Within HSE12, Zn₄CoMn in Immm is found to have a magnetization M of 1.01 μB/atom.

WLuBa₂O₆ in P4/mmm was studied in DFT (r2SCAN), where its formation enthalpy equals -3.06 eV/atom.

Within OFR2, Hf3Ta3Si4 in Amm2 is found to have a density of states within about 0.2 eV of the Fermi energy of 0.297 states/eV per atom.

Within MS-B86bl, CrGeAl₂ in I4/mmm (sheared by +5.4% between the [100] and [001] axes) is found to have a magnetization M of 0.00 μB/atom.

Within SevenNet-l3i5 (machine-learned potential), YAu2SnAl in P4/nmm is found to have a lowest optical phonon frequency at Γ (imaginary shown as negative) of 27.66 1/cm.

Pt₄Hf₃Ge₄ in Immm was studied in vdW-DF3-opt1, where its atomic volume equals 16.8 Å3/atom.

Within DFT (r2SCAN), FeAlGe in P42/mmc is found to have a transverse sound velocity v_t of the polycrystalline aggregate of 3.849 km/s and a Debye temperature (elastic) of 522.9 K.

C₂Cl₂FNS in P2₁2₁2₁ ((001) in-plane biaxial strain of +3.6%) was studied in HSE06+D3, where its theoretical energy band gap equals 5.24 eV.

In experiments on unstrained HfO2 (phase not stated), the refractive index is 1.95 (infrared). cotunnite HfO2 in Pnma (+1% uniaxial strain along [010]) was studied in DFT (r2SCAN), where its optical absorption threshold at 10 per micron equals 5.667 eV, its R at 589 nm equals 15.79 %, its refractive index n (λ = 589 nm) equals 2.319, its extinction coefficient at 589 nm equals 0.000, its refractive index n (λ = 193 nm) equals 3.282 and its extinction coefficient at 193 nm equals 0.580.

Al₃Pt₂Co₃ in R-3m (fixed Co₃Pt₂Ni₃ cell) was studied in DFT (PBEsol), where its magnetization M equals 0.46 μB/atom.

MgScBi in P4/nmm was studied in DFT-LDA, where its atomic volume equals 24.3 Å3/atom.

Within DFT-LDA, ZnAgCuBr₄ in P1 (67% unlike-species pairs, P1 ordering) is found to have a CBM effective mass of 0.24 m_0.

Within WC, Mn2Fe2PtNi3 in I4mm is found to have a magnetization M of 1.36 μB/atom.

Within PET-MAD-S 1.6 (machine-learned potential), InScS₂ in P-3m1 is found to have an elastic modulus C44 of 10.06 GPa, a Poisson's ratio ν_H in the Hill approximation of 0.311, an aggregate compressional wave velocity V_P of 4.270 km/s, a transverse sound velocity v_t of the polycrystalline aggregate of 2.237 km/s and a Debye temperature (elastic) of 261.1 K.

Within DFT (r2SCAN), antiperovskite AlYb₃C in Pm-3m (remark: doubtful: two programs disagree under PBEsol) is found to have a ⟨d_NN⟩ of 2.685 Å, a lattice parameter along the a axis of 4.959 Å and a mean bond length between the Al site and its 12 nearest neighbours of 3.506 Å.

HfCuO₃ in R-3 was studied in MACE-MPA-0 (machine-learned potential), where its atomic volume equals 11.8 Å3/atom.